## hydrogen-passivated silicon (001) surface with 2×1 periodicity, reaction PH3(g) + H* → PH2* + H2(g) (exchange with a surface group; the two bonds swap partners) at a surface Si atom, periodic surface cell, 2.36 nm²
ωB97M-V//r2SCAN+rVV10 results
remark: not checked against measurements
adsorption energy of the reactant before it reacts (negative values mean binding): -0.29 eV
reaction energy with both reactants and products at infinite separation: -0.21 eV
E_rxn with the gaseous product still adsorbed, relative to the separated reactants: -0.25 eV
desorption energy of the gaseous product: 0.05 eV

## amorphous SiO2 with 4.1 OH per nm², etch step (*O)SiF3 + SF4(g) → *OSF3 + SiF4(g) (SF4 breaking the last Si-O back bond; once the site has reacted with 2 HF), at the Si that starts bonded to F at 1.56, F at 1.57, F at 1.57 and O at 1.60 Å, whose 1.60 Å bond breaks, 1.45 nm² cell
HSE06-D3(BJ)//r2SCAN+rVV10 with a CCSD(T) cluster correction results
remark: not checked against measurements; one patch of a glass that a learned potential made; one site of one small amorphous model; the surface is metastable, as it has a lower form
ΔE_ads prior to reaction (< 0 when bound): -0.41 eV
E_rxn (non-interacting products minus non-interacting reactants): 0.33 eV
energy of reaction from infinitely separated reactants to surface-bound products prior to desorption: -0.06 eV